Computed values

In experiments on BeO (P63mc), the highest zone-centre phonon is 1097 cm⁻¹ (bromellite, Raman). HSE predicts that wurtzite BeO has a maximum phonon frequency ω_max at Γ (HSE06, no NAC) of 898 cm⁻¹, an integrated molar absorption coefficient of the strongest IR line at the HSE06 level of 1106 km/mol per formula unit, a total IR intensity per unit volume (HSE06) of 124.57 km/mol per Å³, a HSE06-calculated ratio of the strongest infrared line's strength to the summed strength of all lines of 65 % and a frequency ω of the mode with the highest IR intensity at the HSE06 level of 742 cm⁻¹.
HSE predicts that LiNbO3-type SnZnO3 has a maximum phonon frequency ω_max at Γ (HSE06, no NAC) of 716 cm⁻¹, an integrated molar absorption coefficient of the strongest IR line at the HSE06 level of 1379 km/mol per formula unit, a total IR intensity per unit volume (HSE06) of 62.18 km/mol per Å³, a HSE06-calculated ratio of the strongest infrared line's strength to the summed strength of all lines of 40 % and a frequency ω of the mode with the highest IR intensity at the HSE06 level of 413 cm⁻¹.
HSE predicts that InAl2N3 in Cmc21 has a maximum phonon frequency ω_max at Γ (HSE06, no NAC) of 728 cm⁻¹, a HSE06 Raman efficiency of the most intense line above 50 cm⁻¹ of 92.3 10⁻⁹ per cm and steradian, a HSE06-calculated total Raman efficiency S_tot for shifts above 50 cm⁻¹ without LO lines of 424.7 10⁻⁹ per cm and steradian and an area of the most intense Raman band as a percentage of the total spectral area (HSE06) of 22 %.
HSE predicts that TmCu3S3 in R-3 has a maximum phonon frequency ω_max at Γ (HSE06, no NAC) of 330 cm⁻¹, an absolute Raman efficiency of the dominant line in the 150 to 450 cm⁻¹ window at the HSE06 level of 508.1 10⁻⁹ per cm and steradian, a HSE06 Raman efficiency summed over all non-longitudinal modes between 150 and 450 cm⁻¹ of 918.5 10⁻⁹ per cm and steradian, a HSE06 peak area of the strongest Raman mode in the 150–450 cm⁻¹ region, normalized to the area of the entire spectrum of 17 % and a Raman shift of the strongest line from 150 to 450 cm⁻¹ calculated with HSE06 of 320 cm⁻¹.